1. splitting of SiICH2CHCH2* into CH2CHCH2* + SiI* on the mixed cobalt/silicon-terminated CoSi2(110) surface: RPBE//rev-vdW-DF2 (remark: not checked against measurements; the surface itself rearranges) reaction energy (each species adsorbed separately) -0.15 eV
2. surface reaction Mo((CH3)3CN)(N(CH3)2)2(ad) → Mo(N(CH3)2)2(ad) + (CH3)3CN(ad) on the Mo5Si3(110) surface terminated by Si: rev-vdW-DF2 (remark: this method puts whole depositions too far uphill) reaction energy (each species adsorbed separately) -0.90 eV
3. amorphous Si4O5N2, reaction Si-O + HBr → Si-Br + H-O of one molecule with one Si-O bond, at one 1.64 Å bond picked as typical, with the attacked Si bonded to 3 O and 1 N, and the leaving O to 2 Si at an angle of 117° to the bond: rev-vdW-DF2 on r2SCAN+rVV10 geometries (remark: the same calculation in r2SCAN+rVV10 missed its lab check on reaction energies; a learned potential made the glass) reaction energy (from the free gas and the empty glass, negative if favourable) 1.89 eV
4. otherwise unpassivated Ge(001)-(2×1), reaction AsH* → As* + H* (decomposition of an adsorbed fragment; the group's H moves to a surface Ge atom that is two bonds from its site) bridging the two atoms of one dimer (Ge and Ge), in-plane supercell area 2.56 nm²: RPBE//r2SCAN+rVV10 (remark: not checked against measurements) reaction energy 0.47 eV
5. β-Si3N4(0001) with 6.0 NH2 and 6.0 NH per nm², etch step (*N)2(*NH)SiF + HCl(g) → (*N)(*NH)SiClF + *NH (HCl breaking the Si-N back bond (to *N)), 1.50 nm² cell: HSE06-D3(BJ)//r2SCAN+rVV10 (remark: not checked against measurements) reaction energy (from the separated reactants to the product) 1.25 eV, reaction energy (from the separated reactants to the product, at the best site found) 0.54 eV
6. amorphous GeS2, reaction S-S + HBr → S-Br + H-S of one molecule with one S-S bond, lowest found in a search over such bonds: r2SCAN on r2SCAN+rVV10 geometries (remark: the same calculation in r2SCAN+rVV10 missed its lab check on reaction energies; a learned potential made the glass) reaction energy (from the free gas and the empty glass, negative if favourable) -0.38 eV
7. the reaction H2* → 2 H* on Ir(111) precovered with 1.2 (Cp) per nm², 1.61 nm² cell: optB88-vdW//rev-vdW-DF2 (remark: not checked against measurements) reaction energy (each species adsorbed separately) -0.79 eV
8. conversion of Ta(CH3O)3(NH2)* + H* to Ta(CH3O)2(NH2)* + CH3OH* on the N termination of ε-TaN(10-11): optB88-vdW//rev-vdW-DF2 (remark: this method puts whole depositions too far uphill) reaction energy (each species adsorbed separately) 1.65 eV
9. compacted amorphous SiO2, reaction Si-O + NH3 → Si-NH2 + H-O of one molecule with one Si-O bond, site selected as typical, Si–O distance 1.61 Å, first shell of 4 O for the attacked Si and 2 Si for the leaving O, Si–O–Si = 148°: rev-vdW-DF2 on r2SCAN+rVV10 geometries (remark: the same calculation in r2SCAN+rVV10 missed its lab check on reaction energies; the glass is a bond-switching model; other bonds change too) reaction energy (from the free gas and the empty glass, negative if favourable) 1.26 eV
10. BOC(CH3)(CHC(CH3)(O))* → acac* + B* on the Pt(111) surface, acac: acetylacetonate: optB88-vdW//rev-vdW-DF2 (remark: not checked against measurements) reaction energy (each species adsorbed separately) 1.44 eV
11. uncovered W(110) surface, reaction Ta(NMe2)5 → Ta(NMe2)4* + NMe2* (dissociative adsorption), in-plane supercell area 1.13 nm²: r2SCAN+rVV10 (remark: not checked against measurements; other bonds change too) reaction energy (from the separated reactants to the product) -3.58 eV
12. N2O* → N2* + O* on Ru(0001) already carrying 5.9 × 10¹⁴ Cl adatoms/cm², slab cell with a surface area of 1.02 nm²: RPBE//rev-vdW-DF2 (remark: not checked against measurements) reaction energy (each species adsorbed separately) -2.57 eV
13. amorphous InGaZnO4 with 6.9 OH per nm², reaction O-H* + O-SiH2I* → (O)2SiH2* + HI (later ligand exchange; following O-H* + SiH2I2 → O-SiH2I* + HI; the grafted Si is bonded to one O of the surface), 1.16 nm² cell: HSE06-D3(BJ)//r2SCAN+rVV10 (remark: not checked against measurements; one patch of a glass that a learned potential made) reaction energy (to the separated products) 0.52 eV, reaction energy (to the adsorbed products, before desorption) 0.01 eV, desorption energy of the gaseous product 0.51 eV
14. hydroxylated α-Al2O3(0001) surface (15.3 bridging OH nm⁻²), reaction O-H* + (O)2AlEt* → (O)3Al* + C2H6 (later ligand exchange; following O-H* + AlEt3 → O-AlEt2* + C2H6 and then O-H* + O-AlEt2* → (O)2AlEt* + C2H6; the grafted Al is bonded to two O and one OH of the surface), in-plane supercell area 1.37 nm²: r2SCAN+rVV10 (remark: not checked against measurements) reaction energy (to the separated products) -0.03 eV, reaction energy (to the adsorbed products, before desorption) -0.27 eV, desorption energy of the gaseous product 0.24 eV
15. the reaction Ti(C6H6)2(NH3)* → Ti(C6H6)(NH3)* + C6H6* on N/Ti-terminated TiN(100): RPBE//rev-vdW-DF2 (remark: this method puts whole depositions too far uphill) reaction energy (each species adsorbed separately) -0.23 eV
16. carbon-doped oxide (SiCOH) with one CH3 for every three Si (amorphous Si30C10O55H30 model), reaction Si-CH3 + HBr → Si-Br + CH4 of one molecule with one Si-CH3 bond, representative scissile bond of 1.83 Å, attacked Si center bearing 3 O and 1 C, departing C bearing 3 H and 1 Si, angled 110°, 111° and 111° from that bond: r2SCAN+rVV10 (remark: this method missed its lab check on reaction energies; the glass is a bond-switching model) reaction energy (from the free gas and the empty glass, with the by-product removed to the gas, negative if favourable) -0.93 eV